Calculated properties

## AlAsO4 in Cmmm
r2SCAN results
calculated width of the largest electronic gap close to E_F: 2.323 eV
calculated highest occupied to lowest unoccupied eigenvalue gap: 2.323 eV

## ordered Hf0.5Ti0.5Se1.5Te0.5 in P21/m, Sb incorporated on the Ti sublattice, 1-in-4 replacement
r2SCAN+D3(BJ) results
unit-cell parameter a: 6.544 Å
b lattice parameter: 3.762 Å
c-axis length: 12.55 Å
average distance from the impurity site to the 6 nearest atoms: 2.726 Å
atomic volume change ΔΩ/Ω_0: 3.308 %

## TeSe2 in R-3m, atomically thin sheet, 1 ML
rev-vdW-DF2 results
conduction band minimum below the vacuum level: 5.27 eV

## Ba2CuP2O8 in C2/m, (001) surface, 19.8 Å film
PBEsol results
remark: not the ground state
largest atomic spin magnetic moment: 0.622 Bohr magnetons